DFT results

revPBE+D3 predicts that GaAlSb2 (space group Cm) (remark: doubtful: it includes the strain energy of another functional's geometry) has an E_form of -0.17 eV atom⁻¹.
DFT-PBEsol predicts that LiFeOS (space group P4/nmm) (remark: not the ground state) has an E_form of -0.71 eV atom⁻¹.
LAK predicts that W3AlC2 (space group P63/mmc) (remark: doubtful: it includes the strain energy of another functional's geometry) has an E_form of 0.20 eV atom⁻¹.
DFT-PBEsol gives the Be-Ta compound Be12Ta (space group I4/mmm) an E_form of -0.14 eV atom⁻¹.
DFT-PBE predicts that ordered Ba0.5Sr0.5FCl (space group R-3m) has an E_form of -3.03 eV atom⁻¹.
DFT (LDA) predicts that ordered Sn0.25Si0.5Ge0.25O2 (space group P-1) (remark: doubtful: it includes the strain energy of another functional's geometry) has an E_form of -2.48 eV atom⁻¹.
DFT (LDA) gives PbOsPAs (space group P3m1) an E_form of 0.27 eV atom⁻¹.
RPBE predicts that hafnium niobium nitride (Hf2NbN2) (space group R3m) (remark: doubtful: it includes the strain energy of another functional's geometry) has an E_form of -1.20 eV atom⁻¹.
r²SCAN+rVV10+SOC gives ordered CdSe0.5Te0.5 (space group R3m) an E_form of -0.59 eV atom⁻¹.
PBE+U gives silver copper chromium oxide (Ag8Cu3Cr2O10) (space group Cm) an E_form of -0.71 eV atom⁻¹.
DFT-PBE predicts that Sc4O3Te3 (space group P2/m) has an E_form of -1.90 eV atom⁻¹.
DFT-PBE gives ordered Ta1.5Nb1.5C2 (space group P3m1) (remark: doubtful: it includes the strain energy of another functional's geometry) an E_form of -0.39 eV atom⁻¹.
DFT-PBEsol predicts that VPO3 (space group R3m) (remark: not the ground state) has an E_form of -1.84 eV atom⁻¹.
DFT-PBEsol predicts that the Sc-V-Ni-Cu compound Sc2V2NiCu (space group P4/mmm) has an E_form of 0.02 eV atom⁻¹.
PET-OMat-S (machine-learned potential) predicts that jacutingaite-type HgPd2Se3 has an E_form of -0.32 eV atom⁻¹.
PBE+D3(BJ) predicts that SnZr3SSe7 (space group P3m1) has an E_form of -1.14 eV atom⁻¹.
PET-OMat-S (machine-learned potential) gives RhNi2 (space group P-3m1) an E_form of 0.06 eV atom⁻¹.
PET-OMAD-S (machine-learned potential) gives As4S3Te3 (space group C2/m) (remark: doubtful: it includes the strain energy of another functional's geometry) an E_form of -0.02 eV atom⁻¹.
DFT-PBE gives Ag2InAlO4 (space group P1) an E_form of -1.47 eV atom⁻¹.
PET-OMAD-S+D3(BJ) (machine-learned potential) gives GaB3N3P (space group P3m1) an E_form of 0.04 eV atom⁻¹.
DFT-PBE predicts that the Er-Ni-In compound ErNi9In2 (space group P4/mbm) has an E_form of -0.22 eV atom⁻¹.
PET-OMAD-S (machine-learned potential) gives Be2Li2CTe (space group P4mm) (remark: doubtful: it includes the strain energy of another functional's geometry) an E_form of -0.09 eV atom⁻¹.
PBE+U predicts that cesium nickel iron fluoride (CsNiFeF6) (space group Imma) has an E_form of -2.71 eV atom⁻¹.
DFT-r2SCAN gives In3PSb2 (space group I-4m2) (remark: doubtful: it includes the strain energy of another functional's geometry) an E_form of -0.24 eV atom⁻¹.
MACE-MPA-0 (machine-learned potential) gives Co2NiSn (space group F-43m) an E_form of 0.07 eV atom⁻¹.
LAK predicts that ZrN (zirconium mononitride) (space group P6_3/mmc) (remark: doubtful: it includes the strain energy of another functional's geometry) has an E_form of -1.46 eV atom⁻¹. Measurements on ZrN (Fm-3m) find a formation enthalpy of -365.5 kJ/mol, or -1.894 eV/atom (298 K).
MACE-MPA-0 (machine-learned potential) predicts that Tl2TeI6 (space group Fm-3m) has an E_form of -0.51 eV atom⁻¹.
DFT (LDA) gives YScGa2O6 (space group R3) (remark: doubtful: it includes the strain energy of another functional's geometry) an E_form of -2.95 eV atom⁻¹.
DFT-PBEsol gives cesium potassium magnesium telluride (CsKMgTe2) (space group P-4m2) an E_form of -0.71 eV atom⁻¹.
SevenNet-l3i5 (machine-learned potential) predicts that scandium indium gallium oxide (ScIn2GaO6) (space group R3) has an E_form of -2.09 eV atom⁻¹.
MACE-MPA-0 (machine-learned potential) predicts that CaAu5 (space group F-43m) has an E_form of -0.41 eV atom⁻¹.
optB88-vdW gives MoHfS4 (space group P-6m2) (remark: doubtful: it includes the strain energy of another functional's geometry) an E_form of -1.26 eV atom⁻¹.